DFT results

When tetragonal B1 N1 Ni1 Y1 (P4/nmm) is calculated with r2SCAN meta-GGA, the mean Bader charge (Y) is 1.92 e, the mean Bader charge (Ni) is -0.21 e, the mean Bader charge (B) is 0.43 e and the mean Bader charge (N) is -2.14 e.

We ran r²SCAN+U on norrishite (K0.5Li0.5MnSi2O6) and found that its quadrupole coupling size (Li) is 0.053 MHz, its highest NQR line (Li) is 0.027 MHz, its field gradient Vzz (Mn) is 2.37 ×10²¹ V/m², its field gradient's asymmetry (Mn) is 0.20, its quadrupole coupling size (Mn) is 18.9 MHz and its highest NQR line (Mn) is 5.63 MHz.

When trigonal Cs1 I6 Pu1 Sn1 (P312) is calculated with r²SCAN+rVV10, the energy of formation is -1.18 eV/atom.

When triclinic Am4 O12 Zr3 (P-1) is calculated with r²SCAN shifted to the HSE06 gap, the refractive index at 589 nm (at 56° from c) is 2.09, the refractive index at 589 nm (at 31° from a) is 2.17 and the refractive index at 589 nm (at 31° from b) is 2.25.